Compound, Space group, Case, Functional, Remark, Result
"β-Si3N4(10-10) (4.5 NH2/nm², 4.5 NH/nm²)", -, "surface N atom (bonded to 2 H and Si, and to Ga of the adsorbate; donating 2 H bonds to N; 0.1 Å above the adsorbate-free surface's top heavy atom) beside intact adsorbed GaMe3, adsorbed at an areal density of 0.76/nm²", r2SCAN on r2SCAN+rVV10 geometries, -, ground-state Bader charge of N -1.68 e; Bader charge of N with the core hole (hole charge included) -1.50 e
"hydroxylated monoclinic (-111) HfO2 with surface densities of 2.3 × 10¹⁴ cm⁻² terminal OH, 2.3 × 10¹⁴ cm⁻² bridging OH and 2.3 × 10¹⁴ cm⁻² H2O", -, "N atom (in C4H12NSi; bonded to 2 C and Si, and to Hf of the surface) of the adsorbed product of the step O-H* + SiH2(NEt2)2 → O-SiH2(NEt2)* + HNEt2, adsorbed at an areal density of 0.76/nm²", r2SCAN on r2SCAN+rVV10 geometries, the product may have lower forms, ground-state Bader charge of N -1.49 e; Bader charge of N with the core hole (hole charge included) -1.31 e; adsorbate's uptake of Bader electrons in response to core ionisation (overstates the charge transfer) 0.17
Si2 Ta1, P6_222, "N diffusing interstitially, highest saddle point for diffusion in the (001) plane, N coordinated by 1 Si and 2 Ta", r²SCAN, -, net Bader charge of nitrogen -1.84 e; nitrogen atomic volume V from Bader partitioning 10.3 Å³
clean (-111) face of ZrO2 in the monoclinic phase, -, "N atom (bonded to H, N and C) of intact adsorbed benzotriazole, adsorbed at an areal density of 0.75/nm²", r2SCAN on r2SCAN+rVV10 geometries, -, ground-state Bader charge of N -0.82 e; Bader charge of N with the core hole (hole charge included) -0.94 e; adsorbate's uptake of Bader electrons in response to core ionisation (overstates the charge transfer) 0.16
bare Cu(111), -, "N atom (bonded to 2 C and Ge, and to Cu of the surface) of intact adsorbed Ge(NMe2)4, coverage 1.14 per nm²", r2SCAN on r2SCAN+rVV10 geometries, -, ground-state Bader charge of N -1.21 e
bare Si0.5Ge0.5(100) in the p(2×2) buckled-dimer reconstruction, -, "N atom (in H6NSi2; bonded to 2 Si, and to Si of the surface) of reacted trisilylamine (split into SiH3 (on Ge) and H6NSi2 (on Si)), adsorbed at an areal density of 0.82/nm²", r2SCAN on r2SCAN+rVV10 geometries, one random arrangement of the alloy; other products may be lower, ground-state Bader charge of N -2.31 e; Bader charge of N with the core hole (hole charge included) -1.75 e; adsorbate's uptake of Bader electrons in response to core ionisation (overstates the charge transfer) 0.18
a-Al2O3 (7.2 OH/nm²), -, "N atom (bonded to C and W; accepting an H bond from O) of intact adsorbed W(NtBu)2(NMe2)2, adsorbed at an areal density of 0.45/nm²", r2SCAN on r2SCAN+rVV10 geometries, "one small patch, and a learned potential made the glass; the surface is metastable, as it has a lower form; at best metastable, as a reacted form is lower", ground-state Bader charge of N -1.19 e; Bader charge of N with the core hole (hole charge included) -1.10 e; adsorbate's uptake of Bader electrons in response to core ionisation (overstates the charge transfer) 0.14
"TiN(111), with a full layer of O in the places of the next N, and H on one O in three", -, "N atom (in C11H24HfN3, which has no bond to the surface; bonded to 2 C and Hf; one of 2 alike) of reacted HfCp(NMe2)3 (turned into C11H24HfN3 (with H from the slab, with no bond to the surface)), coverage 0.62 per nm²", r2SCAN on r2SCAN+rVV10 geometries, "an idealized termination; other products may be lower; the hole is probably overscreened in this small cell; a charge-transfer final state, so the main line may lie higher", Bader charge of N with the core hole (hole charge included) -1.20 e; adsorbate's uptake of Bader electrons in response to core ionisation (overstates the charge transfer) 0.81
wurtzite GaN, P63mc, "In on Ga's site next to interstitial Ga, charge +1, atom: N with 3 Ga at 1.92 to 1.94 Å and 1 In at 2.11 Å, 2.1 Å from the defect", r²SCAN, -, ground-state Bader charge of N -1.60 e; Δq_Bader(N) relative to the pristine bulk 0.01 e
"Si(100)-(2×1), with one OH and one H on each dimer, and every OH on the same side of the row", -, "N atom (in a molecule with no bond to the surface; bonded to 2 N; accepting an H bond from O) of intact adsorbed benzotriazole, coverage 0.85 per nm²", r2SCAN on r2SCAN+rVV10 geometries, "the surface is metastable, as it has a lower form", ground-state Bader charge of N -0.11 e
wurtzite AlN, -, "Ga_Al-Ti_Al complex, charge +1, atom: N with 2 Al at 1.91 Å, 1 Ti at 1.92 Å and 1 Ga at 1.99 Å, 1.9 Å from the defect", r²SCAN, -, ground-state Bader charge of N -1.96 e; Δq_Bader(N) relative to the pristine bulk 0.45 e
periclase (MgO), -, "N_O-Sc_Mg complex, charge 0, atom: N with 1 Sc at 2.00 Å and 5 Mg at 2.10 Å, part of the defect", r²SCAN, -, ground-state Bader charge of N -2.13 e